{"compound": "hexagonal VIrGa", "space_group": "P-62m, no. 189", "method": "PET-OMat-S (machine-learned potential)", "bulk modulus [GPa]": 201}
{"compound": "cubic Sr2HfAlO6", "space_group": "Fm-3m, no. 225", "system": "substitutional Ca impurity at the Sr site, 1 of 8 replaced", "method": "r2SCAN", "substitution energy [eV]": 0.41}
{"compound": "Ca3STe2", "space_group": "P63/mmc", "system": "neutral Te-on-S antisite, 36-atom cell, from the pure elements", "method": "r²SCAN+D3(BJ)+SOC", "remark": "doubtful: it includes the strain energy of another functional's geometry", "formation energy [eV]": 0.80}
{"compound": "tetragonal BeCu2SiTe4", "space_group": "I-42m, no. 121", "system": "substitutional Se impurity at the Te site, 1 of 16 replaced", "method": "r²SCAN+D4", "substitution energy [eV]": -0.43}
{"compound": "AgCu8", "space_group": "R-3", "method": "MS-B86bl", "remark": "doubtful: it includes the strain energy of another functional's geometry", "formation energy [eV per atom]": 0.05}
{"compound": "ScRh3", "space_group": "Pm-3m", "system": "(311) surface, 3.5 Å film", "method": "HISS", "density of states within about 0.2 eV of the Fermi level [states/eV per atom]": 0.391}
{"compound": "Tl4InI5", "system": "(010) film, about 10 Å thick, with Au for the outermost In", "method": "HSE06", "theoretical band gap [eV]": 1.97}
{"compound": "hexagonal Ru5Co7", "space_group": "P-6m2, no. 187", "system": "substitutional Fe impurity at the Co site (site 2 of 4), Fe doping level: 14.3%", "method": "PBEsol+DMFT", "largest lasting moment of a d shell in the paramagnet [μB]": 1.735, "largest instantaneous moment of a d shell [μB]": 2.388}
{"compound": "Ta2Ru3Co3", "space_group": "Pmm2", "method": "PBEsol", "density of states within about 0.4 eV of the Fermi level [states/eV per atom]": 1.126}
{"compound": "hexagonal Y6FeSn2(10-10) surface", "space_group": "P-62m, no. 189", "system": "20.9 Å thin film", "method": "r2SCAN", "remark": "doubtful", "work function [eV]": 3.21}
{"compound": "orthorhombic Cr2O3(010) surface", "space_group": "Immm, no. 71", "system": "7.7 Å thin film", "method": "SOGGA", "remark": "not the ground state", "largest spin moment on one atom [μB]": 2.886}
{"compound": "hexagonal WNi7", "space_group": "P-6m2, no. 187", "system": "substitutional Pt impurity at the Ni site (site 2 of 3), 1 of 21 replaced", "method": "LDA", "remark": "doubtful: it includes the strain energy of another functional's geometry", "substitution energy [eV]": -0.07}